Simulation summary

| crystal | symmetry | system | functional | remark | formation energy with Fermi level in mid gap [eV] |
|---|---|---|---|---|---|
| ordered Ga0.75Al0.25Sb | P-43m | magnesium substituting for aluminum, in the growth that favours it most | r2SCAN+rVV10 with HSE06 band edges | - | 0.32 |
| silver tetraiodomercurate (Ag2HgI4) | P-42m | sodium substituting for mercury, in equilibrium with the phases into which the crystal would decompose | r2SCAN+rVV10 with HSE06 band edges | further charges may be stable | 0.65 |
| K3Ge(OH)S3·H2O | P-1 | vacant sulfur site, site 2i at 0.23 0.27 0.91, in equilibrium with the phases into which the crystal would decompose | r2SCAN with HSE06 band edges | further charges may be stable | 1.68 |
| ordered PbZr0.75Ti0.25O3 | P1 | hydrogen interstitial, in the growth that favours it most | r2SCAN with HSE06 band edges | - | 0.65 |
| Mg2GaPN4 | Pmn21 | Ga on Mg's site, in the growth that favours it most | r2SCAN with HSE06 band edges | further charges may be stable | 0.13 |
| MgO6Pd2Pt | Cmmm | aluminum substituting for magnesium, in equilibrium with the phases into which the crystal would decompose | r2SCAN with HSE06 band edges | - | 1.99 |
| AgBHg2S4 | Pmn2_1 | fluorine substituting for sulfur, site 4b at 0.21 0.68 0.58, in the growth that favours it most | r2SCAN with HSE06 band edges | - | 0.52 |
| InGa7As8 | F-43m | interstitial Ga, in the growth that favours it most | r2SCAN with HSE06 band edges | further charges may be stable | 2.63 |
| thallium bismuth telluride (TlBiTe2) | R-3m | interstitial bismuth, in the growth that favours it most | r2SCAN+rVV10 with HSE06 band edges | further charges may be stable | 1.96 |
| ordered InAs0.75P0.25 | Pmm2 | phosphorus-on-arsenic antisite defect, site 2g at 0 0.25 0.75, in the growth that favours it most | r2SCAN+rVV10 with HSE06 band edges | - | -0.03 |
| Ag2Ga2SeS3 | C2 | Mg on Ga's site, in the growth that favours it most | r2SCAN with HSE06 band edges | - | 0.40 |
| aluminum thiophosphate (AlPS4) | P-42c | silicon substituting for aluminum, in the growth that favours it most | r2SCAN+rVV10 with HSE06 band edges | - | 1.07 |
| 2H-WSe2 | P63/mmc | Ta on W's site, in the growth that favours it most | r2SCAN+rVV10 with HSE06 band edges | - | -0.41 |
| Ruddlesden-Popper Ca3O7Ti2 | - | lanthanum substituting for calcium, site 4a at 0 0.25 0, in the growth that favours it most | r2SCAN with HSE06 band edges | further charges may be stable | -1.75 |
| iridium diphosphide (IrP2) | P2_1/c | germanium substituting for phosphorus, site 4e at 0.34 0.62 0.13, in the growth that favours it most | r2SCAN with HSE06 band edges | - | 0.42 |
| S2TeZn3 | Cc | vacant zinc site, site 4a at 0.04 0.24 0.5, in the growth that favours it most | r2SCAN with HSE06 band edges | - | 1.07 |
| strontium lanthanum gallate (SrLaGaO4) | I4mm | vacant lanthanum site, in the growth that favours it most | r2SCAN with HSE06 band edges | - | 1.54 |
| GaLiO8W2 | P2/c | fluorine substituting for oxygen, site 4g at 0.37 0.38 0.43, in the growth that favours it most | r2SCAN with HSE06 band edges | - | -0.18 |
| La2O5Pd2 | P4_2/m | interstitial oxygen, in the growth that favours it most | r2SCAN with HSE06 band edges | further charges may be stable | 1.67 |
| Mg2B2O5 | P-1 | interstitial O, in the growth that favours it most | r2SCAN with HSE06 band edges | - | 0.78 |
| SrIn2Se4 | Fddd | interstitial In, in the growth that favours it most | r2SCAN+rVV10 with HSE06 band edges | further charges may be stable | 0.44 |
| ilmenite-type CuO3V | R-3 | vacant oxygen site, in the growth that favours it most | r2SCAN with HSE06 band edges | further charges may be stable | 1.61 |
| β-calcium nitride | - | interstitial nitrogen, in the growth that favours it most | r2SCAN with HSE06 band edges | - | 1.04 |
| lutetium aluminum garnet (LuAG) | - | interstitial aluminum, in the growth that favours it most | r2SCAN with HSE06 band edges | further charges may be stable | 2.00 |
| ordered Cd0.25Zn0.75S | P-43m | fluorine substituting for sulfur, in the growth that favours it most | r2SCAN with HSE06 band edges | further charges may be stable | 0.78 |
| MgZrIrIn | F-43m | C on In's site, in the growth that favours it most | r2SCAN with HSE06 band edges | - | 3.29 |
| Rb2ScTe4Y | P2/m | magnesium substituting for scandium, in the growth that favours it most | r2SCAN+rVV10 with HSE06 band edges | - | 0.16 |
| pyrite platinum diphosphide | - | arsenic substituting for phosphorus, in the growth that favours it most | r2SCAN with HSE06 band edges | - | 0.18 |
| B-type dysprosium oxide | - | vacant oxygen site, site 4i at 0.03 0 0.66, in the growth that favours it most | r2SCAN with HSE06 band edges | - | -1.79 |
| β-PbO | Pbcm | Bi on Pb's site, in the growth that favours it most | r2SCAN+rVV10 with HSE06 band edges | further charges may be stable | -0.43 |
| O6ScY3 | Ia-3 | zirconium substituting for scandium, in the growth that favours it most | r2SCAN with HSE06 band edges | further charges may be stable | -1.70 |
| ordered In0.25Al0.75As | P-43m | vacant arsenic site, in the growth that favours it most | r2SCAN with HSE06 band edges | - | 3.05 |